Simulation summary

According to HSE06 with spin-orbit coupling where it matters, at 300 K, normal spinel In2MgS4 (carriers: electrons) has an n-type DOS effective mass m_d* at the HSE06 level of 0.69 m0.

According to HSE06 with spin-orbit coupling where it matters, at 300 K, MnSiB in #107 has an n-type DOS effective mass m_d* at the HSE06 level of 1.25 m0.

At the HSE06 with spin-orbit coupling where it matters, at 300 K level, Be2ZnTe3 in #186 shows an n-type DOS effective mass m_d* at the HSE06 level of 2.69 m0.

According to HSE06 with spin-orbit coupling where it matters, at 300 K, CuZnGePN4 in I-4 has an n-type DOS effective mass m_d* at the HSE06 level of 0.33 m0.

According to HSE06 with spin-orbit coupling where it matters, at 300 K, BaSe2 in #194 has an n-type DOS effective mass m_d* at the HSE06 level of 1.82 m0.

According to HSE06 with spin-orbit coupling where it matters, at 300 K, Zr2OS3 in #11 has an n-type DOS effective mass m_d* at the HSE06 level of 3.15 m0.

At the HSE06 with spin-orbit coupling where it matters, at 300 K level, Mg4Se3S in P63/mmc shows an n-type DOS effective mass m_d* at the HSE06 level of 0.42 m0.

At the HSE06 with spin-orbit coupling where it matters, at 300 K level, SrCdO2 in R-3m shows an n-type DOS effective mass m_d* at the HSE06 level of 0.29 m0.

At the HSE06 with spin-orbit coupling where it matters, at 300 K level, Si8BC8P in #156 (carriers: electrons) shows an n-type DOS effective mass m_d* at the HSE06 level of 0.79 m0.

According to HSE06 with spin-orbit coupling where it matters, at 300 K, GeAsSe in #52 (carriers: electrons) has an n-type DOS effective mass m_d* at the HSE06 level of 1.27 m0.

At the HSE06 with spin-orbit coupling where it matters, at 300 K level, Zn4HgTe5 in #4 (carriers: both) shows an n-type DOS effective mass m_d* at the HSE06 level of 0.11 m0 and a m*_DOS,h (HSE06) of 0.42 m0.

At the HSE06 with spin-orbit coupling where it matters, at 300 K level, ZrSeS2 in #11 (carriers: electrons) shows an n-type DOS effective mass m_d* at the HSE06 level of 1.68 m0.

According to HSE06 with spin-orbit coupling where it matters, at 300 K, Tl2ICl in #119 (carriers: electrons) has an n-type DOS effective mass m_d* at the HSE06 level of 0.72 m0.

At the HSE06 with spin-orbit coupling where it matters, at 300 K level, Nb2NaRbSe4 in #164 shows an n-type DOS effective mass m_d* at the HSE06 level of 3.80 m0.

At the HSE06 with spin-orbit coupling where it matters, at 300 K level, In5ScSe3S6 in #185 (carriers: electrons) shows an n-type DOS effective mass m_d* at the HSE06 level of 1.47 m0.

According to HSE06 with spin-orbit coupling where it matters, at 300 K, ScAsSe2S in #11 has an n-type DOS effective mass m_d* at the HSE06 level of 1.23 m0.

According to HSE06 with spin-orbit coupling where it matters, at 300 K, GaCd2F7 in #12 has an n-type DOS effective mass m_d* at the HSE06 level of 0.46 m0.

According to HSE06 with spin-orbit coupling where it matters, at 300 K, B3 BeTe has an n-type DOS effective mass m_d* at the HSE06 level of 1.01 m0.

According to HSE06 with spin-orbit coupling where it matters, at 300 K, BeGaAsTe in Pmn21 has an n-type DOS effective mass m_d* at the HSE06 level of 0.39 m0.

According to HSE06 with spin-orbit coupling where it matters, at 300 K, In11YN12 in #36 has an n-type DOS effective mass m_d* at the HSE06 level of 0.12 m0.

At the HSE06 with spin-orbit coupling where it matters, at 300 K level, Ca2OBr2 in #72 (carriers: electrons) shows an n-type DOS effective mass m_d* at the HSE06 level of 0.35 m0.

At the HSE06 with spin-orbit coupling where it matters, at 300 K level, In5ScS9 in #185 (carriers: electrons) shows an n-type DOS effective mass m_d* at the HSE06 level of 1.62 m0.

At the DFT-HSE06 level, BiSbS3 in #12 shows an n-type DOS effective mass m_d* at the HSE06 level of 0.87 m0, an electron complexity factor (HSE06) of 3.5, a smallest principal electron effective mass (HSE06) of 0.23 m0, a maximum eigenvalue of the electron effective mass tensor at the HSE06 level of 4.39 m0, a smallest HSE06-calculated vertical energy difference between the electron band and the next band near the CB edge of 0.61 eV and an assured n-type complexity factor calculated with the HSE06 hybrid functional of 3.5.

At the HSE06 with spin-orbit coupling where it matters, at 300 K level, MgAg2Te2 in #43 (carriers: both) shows an n-type DOS effective mass m_d* at the HSE06 level of 0.12 m0 and a m*_DOS,h (HSE06) of 0.46 m0.

At the HSE06 with spin-orbit coupling where it matters, at 300 K level, CdNa4P2 in #9 (carriers: electrons) shows an n-type DOS effective mass m_d* at the HSE06 level of 0.12 m0.

At the HSE06 with spin-orbit coupling where it matters, at 300 K level, In3AsSe3 in #8 shows an n-type DOS effective mass m_d* at the HSE06 level of 0.12 m0.

According to HSE06 with spin-orbit coupling where it matters, at 300 K, Ge4SeS3 in P-1 has an n-type DOS effective mass m_d* at the HSE06 level of 1.87 m0.